Calculated properties

Sc3Ru3GeP2 (P-62m)
functional: r2SCAN
wavelength of the dip in R(λ): 550 nm
reflectance at the local minimum of the reflection spectrum: 43 %

Ag$_5$NiMg$_6$ (Immm)
functional: r2SCAN
average Bader volume of Mg: 6.1 Å³
average Bader volume of Ni: 26.9 Å³
average Bader volume of Ag: 28.8 Å³

Ga$_4$Zn$_4$Sr$_3$ (Immm)
functional: r2SCAN
density of states at the Fermi level: 0.45 per eV per atom

TbCuSO$_7$H$_3$ (Pnma)
functional: HSE06
remark: 4f moments left out
largest absolute integrated magnetization in any Cu atomic sphere: 0.76 Bohr magnetons

BiGaAg$_2$ (R$\bar{3}$m)
functional: r2SCAN
bandgap calculated with spin–orbit coupling (SOC): 0.00 eV

RbNaBiF6 (P-31c)
functional: HSE06
largest absolute integrated magnetization in any Bi atomic sphere: 0.15 Bohr magnetons
largest absolute integrated magnetization in any F atomic sphere: 0.12 Bohr magnetons

CsTlZnBr4 (P21/m)
functional: HSE06
calculated E$_g$ (direct): 4.52 eV
bandgap calculated with spin–orbit coupling (SOC): 4.09 eV
calculated spin-orbit-corrected direct band-gap energy: 4.16 eV

Ru$_6$TaY$_5$ (Immm)
functional: r2SCAN
resistivity–mean free path product along the worst axis: 13.5 ×10⁻¹⁶ Ω m²